First-principles data

IrGe₂ (space group Fm-3m) by LAK => volume per atom 18 Å3/atom